{"formula": "initially clean monoclinic ZrO₂(1̄11) with 3.0 O per nm² each replaced by 2 Br", "case": "1.33 nm² cell", "xc": "r2SCAN+rVV10", "number of broken back bonds in the cell": 0.0}
{"formula": "(Ca, H) co-doped rutile TiO₂ (1 Ti-site Ca and 2 interstitial H in 16 f.u.)", "case": "lowest arrangement found, stress-free, space group P1, the ideal rutile cell's axes a ≤ b, single domain at 0 K and fixed strain", "xc": "LDA", "remark": "the same calculation in r2SCAN+rVV10 missed its lab check; the rutile cell can't hold a distortion that may lower it; undoped rutile TiO2 comes out much too soft", "mean static permittivity": 110, "static permittivity along a": 93.0, "static permittivity along b": 96.0, "static permittivity along c": 142}
{"formula": "gaseous InMe2(NiPr2)", "case": "name: (diisopropylamido)dimethylindium", "xc": "binary-encounter-Bethe (BEB) theory on Hartree-Fock orbitals with an ωB97M-V threshold", "remark": "not checked against measurements", "total electron-impact ionization cross section at 50 eV [Å²]": 26.7, "total electron-impact ionization cross section at 70 eV [Å²]": 28.4, "total electron-impact ionization cross section at 100 eV [Å²]": 27.8, "total electron-impact ionization cross section at 200 eV [Å²]": 22.2, "total electron-impact ionization cross section at 500 eV [Å²]": 13.1, "total electron-impact ionization cross section at 1000 eV [Å²]": 8.01}
{"formula": "bond scission of adsorbed SiCl₃CH₃ that gives CH₃* and SiCl₃* on the Si-terminated (110) surface of Mo₃Si", "xc": "RPBE//rev-vdW-DF2", "remark": "only an estimate, as no saddle converged; further bonds break past the saddle; the reactant is unbound in this method, so this means little", "activation barrier from the adsorbed reactant [eV]": 1.93}
{"formula": "β-Si₃N₄(0001) surface with 6.0 NH₂/nm² and 6.0 NH/nm²", "case": "reaction N-SiH2Cl* + NH2 → N-SiHCl* + NH3 (hydrogen abstraction by a radical; following N-H* + SiH2Cl2 → N-SiH2Cl* + HCl; the grafted Si is bonded to one NH of the surface), 1.50 nm² cell", "xc": "r2SCAN+rVV10", "remark": "not checked against measurements", "activation barrier (from the adsorbed state) [eV]": 0.09, "transition-state energy (relative to the separated reactants) [eV]": -0.15, "reverse barrier (from the adsorbed products) [eV]": 0.89, "overall barrier (largest rise from any state to a later one, desorption included) [eV]": 0.23}
{"formula": "bare Ru(0001)", "case": "reaction HfCp(NMe2)3 → Hf(C5H5)(NMe2)2* + NMe2* (HfCp(NMe2)3 = (cyclopentadienyl)tris(dimethylamido)hafnium) at a full inhibitor layer of 3-hexyne (bound by hexyne → C6H9* + ½ H2; 3.2 per nm²), less one molecule per cell,, 1.57 nm² cell, gas at 10 Pa", "xc": "transition-state theory on optB88-vdW//r2SCAN+rVV10", "remark": "not checked against measurements; the product can fall back, so it assumes a further step that takes 1 s; with estimated vibrations", "log10 of the net rate per site in s⁻¹, ignoring competing reactions (150 °C)": -29.4, "log10 of the net rate per site in s⁻¹, ignoring competing reactions (250 °C)": -27.7, "log10 of the net rate per site in s⁻¹, ignoring competing reactions (350 °C)": -26.5}
{"formula": "InGaZnO₄ (amorphous)", "case": "In atom (bonded to 5 O; 3.79 Å from the defect) at an O vacancy holding one H (charge +1; as H on metal; the missing O was bonded to 1 In, 1 Ga and 1 Zn; nearest metals In at 1.9 Å, Ga at 2.3 Å, Zn at 2.4 Å, In at 2.8 Å and In at 3.4 Å)", "xc": "LAK on r2SCAN geometries", "remark": "such values missed their lab check, which had only other elements; a learned potential made the glass", "quadrupole coupling C_Q of ¹¹⁵In [MHz]": -145}
{"formula": "α-quartz SiO₂(0001) with 9.7 × 10¹⁴ F atoms/cm²", "case": "etch step (*O)SiF3 + HF(g) + H2O(g) → *OH + H2O(g) + SiF4(g) (HF breaking the last Si-O back bond, with H2O as the proton's relay; once the site has reacted with 1 HF), 1.44 nm² cell", "xc": "r2SCAN+rVV10", "remark": "one edge is a state of the slab's back", "computed gap of the thin slab with its surface states (before the step) [eV]": 6.56, "computed gap of the thin slab with its surface states (after the step, with any gaseous product gone) [eV]": 6.48}
{"formula": "Ni-substituted polar orthorhombic Hf₀.₅Zr₀.₅O₂ with Ni on 9.38% of cation sites and 4.69% of the O sites vacant to compensate it", "case": "stress-free, one quasi-random Zr15Hf14Ni3O61 cell, uniform polarization reversal through the tetragonal structure", "xc": "HSE06 on r2SCAN+rVV10 geometries", "remark": "not checked against measurements", "switching barrier [meV per formula unit]": 29.6}
{"formula": "fluorinated anatase TiO₂(101) at an F density of 10.3 per nm²", "case": "reaction Ti* + 4 F* + Al(CH3)3(g) → Ti vacancy + TiF3(CH3)(g) + AlF(CH3)2(g) at a top Ti atom (originally bonded to 4 O and 2 F), 1.16 nm² cell", "xc": "ωB97M-V//r2SCAN+rVV10", "remark": "r2SCAN+rVV10 missed its lab check on which materials etch", "overall reaction energy per atom removed [eV]": 3.41}
{"formula": "otherwise H-saturated Si(001)(2×1)", "case": "reaction PH2* + H* → PH* + H2(g) (elimination from an adsorbed fragment; the group's H leaves with the other site's H, and its P atom bonds to that site) at neighbouring atoms of two dimers in one row (Ge-PH2 and Ge-H), 2.36 nm² cell", "xc": "transition-state theory on RPBE//r2SCAN+rVV10", "remark": "not checked against measurements; a spin crossing wasn't calculated", "log10 of the rate constant of crossing the barrier in s⁻¹ (400 °C)": 0.4, "log10 of the rate constant of crossing the barrier in s⁻¹ (600 °C)": 3.8, "log10 of the rate constant of crossing the barrier in s⁻¹ (800 °C)": 5.9, "log10 of the rate constant of crossing the barrier in s⁻¹ (1000 °C)": 7.4}
{"formula": "gas-phase dissociative electron attachment e⁻ + CNMe → CN⁻ + CH3", "case": "parent molecule: methyl isocyanide", "xc": "CCSD(T)//ωB97X-D3(BJ)", "remark": "not checked against measurements", "thermochemical threshold energy at 0 K [eV]": 0.30}
{"formula": "gas-phase reaction NbF5 → NbF4 + F", "xc": "ωB97M-V//PBE0-D3(BJ)", "remark": "not checked against measurements", "bond dissociation enthalpy at 298 K [kJ/mol]": 509.4, "Gibbs energy of reaction at 298 K and 1 bar [kJ/mol]": 464, "Gibbs energy of reaction at 500 K and 1 bar [kJ/mol]": 433, "Gibbs energy of reaction at 700 K and 1 bar [kJ/mol]": 402}
{"formula": "ordered PtCd₀.₅Zn₀.₅", "sg": "P4/mmm", "case": "r2SCAN structure", "xc": "r2SCAN+SOC + Boltzmann transport with a constant relaxation time", "remark": "the same calculation in r2SCAN missed its lab check on Hall coefficients for a constant mean free path", "ordinary weak-field Hall coefficient at 295 K (negative if electron-like) (field along a) [×10⁻¹⁰ m³/C]": 0.052, "ordinary weak-field Hall coefficient at 295 K (negative if electron-like) (field along c) [×10⁻¹⁰ m³/C]": 1.46, "ordinary weak-field Hall coefficient at 295 K (negative if electron-like) (averaged over directions) [×10⁻¹⁰ m³/C]": 0.522}
{"formula": "dissociation of adsorbed C₂H₄ into adsorbed CH₂CH and H on CH-precovered Ir(111) (7.8 CH per nm²)", "case": "1.03 nm² cell", "xc": "rev-vdW-DF2", "remark": "not checked against measurements", "reaction energy (each species adsorbed separately) [eV]": 0.02}
{"formula": "the reaction Mo(NH2)I* → MoI* + NH2* on Mo/N-terminated β-Mo2N(001)", "xc": "optB88-vdW//rev-vdW-DF2", "remark": "this method puts whole depositions too far uphill; the program warned about an electronic state", "reaction energy (each species adsorbed separately) [eV]": 0.76}
{"formula": "monoclinic (P21/c) Hf0.5Zr0.5O2 with Ga on 12.5% of the cation sites and compensating vacancies on 3.12% of the O sites", "case": "clamped to the polar phase's (001) plane at 0% biaxial strain, in its own lowest orientation, one quasi-random Hf14Zr14Ga4O62 cell", "xc": "LDA", "remark": "not checked against measurements", "shortest edge of the pseudocubic cell [Å]": 4.975, "middle edge of the pseudocubic cell [Å]": 5.192, "longest edge of the pseudocubic cell [Å]": 5.216}
{"formula": "clean (110) surface of molybdenum", "case": "surface Mo atom (bonded to 10 Mo, and to B of the adsorbate; level with the adsorbate-free surface's top heavy atom; one of 2 alike) beside reacted BCl3 (split into BCl (on Mo) and 2 × Cl (on Mo)), coverage 0.89 per nm²", "xc": "r2SCAN on r2SCAN+rVV10 geometries", "remark": "other products may be lower", "Bader charge of Mo (ground state) [e]": 0.10, "Bader charge of Mo (with the core hole, counting its charge) [e]": -0.38, "range of the initial-state Mo 3d5/2 shifts over the like atoms (highest less lowest) [eV]": 0.19}
{"formula": "bare Cu(111)", "case": "reaction MeSH → SMe* + H* (by S-H scission; MeSH = methanethiol), 0.88 nm² cell, gas at 10 Pa", "xc": "transition-state theory on optB88-vdW//r2SCAN+rVV10", "remark": "r2SCAN+rVV10 missed its lab check on sticking probabilities", "Arrhenius activation energy of the reaction from the adsorbed state (250 °C) [eV]": 0.44, "log10 of the rate constant of the reaction from the adsorbed state in s⁻¹ (250 °C)": 8.8, "log10 of the reverse rate constant in s⁻¹ (250 °C)": 4.5, "log10 of the reaction probability per collision (250 °C)": -1.3}
{"formula": "cyclo[CH(Si)CHCHCHCH] adsorbed on Ru/Si-terminated CsCl-type RuSi(110)", "xc": "rev-vdW-DF2", "remark": "some starts fell apart, so it may be short-lived", "net Bader charge on the adsorbate [e]": 0.01, "work function change on adsorption (one adsorbate per 0.97 nm²) [eV]": -0.94, "highest harmonic wavenumber of the adsorbate [cm-1]": 3099}
{"formula": "V_O at the 180° domain wall parallel to (010) in the polar orthorhombic Pca2₁ phase of HfO₂", "case": "with the tetragonal pattern reversed and the polar layers in register, which is locally Pbca, charge +2, defect at (0.25, 0.75, 0.25) of the non-polar parent's cell, 3-fold O site, one defect per 53 Å² of wall, wall moving with oxygen crossing the cation plane", "xc": "PBEsol on r2SCAN+rVV10 geometries", "remark": "not checked against measurements", "barrier for the same area of wall without the defect [eV]": 0.806}
{"formula": "elementary step AlBrCl* → AlCl* + Br* on the Al-terminated (110) surface of γ-TiAl", "xc": "r2SCAN+rVV10//rev-vdW-DF2", "remark": "the same calculation in rev-vdW-DF2 missed its lab check; the slab's lower magnetic state isn't used", "activation barrier from the adsorbed reactant [eV]": 0.31}
{"formula": "beta′-AuZn", "xc": "HSE06", "remark": "not checked against measurements; the lattice has imaginary phonons at 295 K in one or more functionals", "Fermi surface area summed over both spins [Å⁻²]": 36.8, "mean Fermi velocity [×10⁵ m/s]": 17.4, "density of states at the Fermi level [states/(eV atom)]": 0.205}
{"formula": "the aqueous cleavage of the Sn-O bond of Sn(CH3)(OH)2-OSn(OH)2CH3 (a cluster model of a tin-oxo resist) by H2O2 (keeping its O-O bond)", "case": "3 further explicit waters, etchant at 1 mol/L, a path on which the metal first binds the new group", "xc": "B3LYP-D4/C-PCM", "remark": "this method missed its lab check; the metal has fewer neighbors than in many solids, so may react far more easily than its film; the metal may hold too few waters; ωB97M-V's barriers on metals are below measured ones; forms with a further bridge, which can be much lower, were left out", "Gibbs energy rise at 25 °C (between the two points that set ωB97M-V's barrier) [kJ/mol]": 22.9}
{"formula": "Sn substituted at the Ta position in non-crystalline Ru₅₀Ta₅₀", "case": "mean over sites", "xc": "r2SCAN", "remark": "not checked against measurements; a learned potential made the glass; only 2 sites gave a value; sites were chosen for an easy hop of the host's atom", "binding energy to a neighbouring Ta vacancy (positive if they attract) [eV]": 0.24, "barrier to hop into a neighbouring Ta vacancy [eV]": 0.32}
{"formula": "crystalline germanium (Fd-3m) doped to 1.4×10²¹ cm⁻³ with substitutional tin (3.12 atomic percent)", "case": "periodic array of neutral dopants, at the undoped r2SCAN lattice", "xc": "r2SCAN", "mean linear lattice strain if the cell were freed [%]": 0.502, "linear lattice strain per dopant density [Å³]": 3.67}
{"formula": "the first intermediate in the aqueous cleavage of the Si-N bond of SiF3-NHSiH3 (a cluster model of silicon nitride) by water (helped by F⁻)", "case": "3 further explicit waters, etchant at 1 mol/L, associative path; at this point: adduct", "xc": "ωB97M-V/SMD//B3LYP-D4", "Si-N Wiberg bond order (bond to the leaving group)": 0.75, "intrinsic atomic orbital charge on the central Si [e]": 2.00, "intrinsic atomic orbital charge on the leaving N [e]": -1.19}
{"formula": "bond scission of adsorbed CH₃NH that gives CH₃* and NH* on the Al-terminated (110) surface of Al₃Ti", "xc": "rev-vdW-DF2", "remark": "not checked against measurements", "reaction energy (each species adsorbed separately) [eV]": -0.40}
{"formula": "perovskite LaInO3", "case": "stress-free, space group Pnma, pseudocubic axes a ≤ b ≤ c, single domain at 0 K and fixed strain", "xc": "PBEsol", "remark": "not checked against measurements", "permittivity between fields of ±1 MV/cm (along a)": 31.2, "polarization induced by 1 MV/cm (along a) [μC/cm²]": 2.68, "energy density stored at 1 MV/cm (along a) [J/cm³]": 1.35}
{"formula": "4H-CSi", "case": "As_C center, 4H polytype, hexagonal (h) C site, charge +1, no free-carrier scattering, 1e20 defects/cm³", "xc": "r2SCAN + T-matrix and Boltzmann transport", "remark": "this method missed its lab check on dopants that give free carriers; the defect's scattering is probably a little low", "mean phonon-defect scattering rate from the force-constant change alone (2 THz) [ns⁻¹]": 0.040, "mean phonon-defect scattering rate from the force-constant change alone (3 THz) [ns⁻¹]": 0.22, "mean phonon-defect scattering rate from the force-constant change alone (4 THz) [ns⁻¹]": 0.76, "mean phonon-defect scattering rate from the force-constant change alone (6 THz) [ns⁻¹]": 5.6, "mean phonon-defect scattering rate from the force-constant change alone (8 THz) [ns⁻¹]": 66, "mean phonon-defect scattering rate from the force-constant change alone (12 THz) [ns⁻¹]": 57}
{"formula": "SiMe3(OMe) adsorbed on bare Si(100), with buckled dimers (p(2×2))", "case": "coverage 0.85 per nm², intact", "xc": "HSE06-D3//r2SCAN+rVV10", "remark": "the same calculation in r2SCAN+rVV10 missed its lab check; at best metastable, as a reacted form is lower in r2SCAN+rVV10", "adsorption energy (negative if bound) [eV]": -1.51}
{"formula": "HfO₂ (polar orthorhombic, No. 29) doped with Ca and Mo on 6.25% and 6.25% of the cation sites respectively", "case": "stress-free, one quasi-random Hf28Ca2Mo2O64 cell", "xc": "LDA", "mean static permittivity (at fixed strain)": 23.2, "static permittivity along the long axis a (at fixed strain)": 20.8, "static permittivity along b (at fixed strain)": 25.6, "static permittivity along the polar axis c (at fixed strain)": 23.3}